Crystal  Space group  Method  ΔHf [eV per atom]
rhombohedral Ba₆Ni₅S₁₅  R32  PBEsol  -1.1
hexagonal HgScAu  P-62m  r2SCAN+SOC  -0.7